formula  space group  case  functional  result
cubic Sn12SrNa10  I-43m, no. 217  at 300 K  r²SCAN  lattice thermal conductivity 0.58 W/(m K); isotopically pure lattice thermal conductivity 0.58 W/(m K); lattice thermal conductivity in 100 nm grains 0.45 W/(m K); lattice thermal diffusivity 0.44 mm²/s; isochoric heat capacity 1.30 MJ/(m³ K); heat capacity weighted anharmonic linewidth percent of frequency 4.9
orthorhombic In2O3  Pbca, no. 61  -  r²SCAN  highest polar longitudinal frequency 614 cm-1